First-principles data

Within ωB97M-V//r²SCAN+rVV10, the reaction Al* + 3 F* + 3 HCOOH(g) → Al vacancy + Al(HCOO)3(g) + 3 HF(g) at a top Al atom (originally bonded to 5 F) on α-AlF3(01-12), five-coordinated site (A = 1.92 nm² per surface cell) (remark: r2SCAN+rVV10 missed its lab check on which materials etch) is found to have an overall reaction energy per atom removed of 5.28 eV.

The reaction Al* + 3 F* + 3 SiBr4(g) → Al vacancy + AlBr3(g) + 3 SiFBr3(g) at a top Al atom (originally bonded to 2 O and 2 F) on am-Al2O3 with 7.2 F per nm² of surface (A = 1.11 nm² per surface cell) was studied in HSE06-D3(BJ)//r²SCAN+rVV10 (remark: r2SCAN+rVV10 missed its lab check on which materials etch; one patch of a glass that a learned potential made; the surface is metastable, as it has a lower form), where its overall reaction energy per atom removed equals 2.39 eV.